Calculated properties

SrRhAl4Si2 (space group P4/mmm), Tl substituting for Al, 1 in 16 | optB88-vdW | density of states within about 0.4 eV of the Fermi energy 0.253 states/eV per atom
RhLaMgGe2 (space group I-4m2, No. 119), Ba incorporated on the La sublattice, 1 in 5 | AM05+SOC | density of states within about 0.4 eV of the Fermi energy 0.598 states/eV per atom
Ti2WCo3AlGe2 (space group Pm) | LDA | density of states within about 0.4 eV of the Fermi energy 0.856 states/eV per atom | largest on-site spin moment 0.000 μB
4H(b)-TaSe2, N incorporated on the Se sublattice (site 1 of 2), 1 in 24 | HSE12s | density of states within about 0.4 eV of the Fermi energy 0.471 states/eV per atom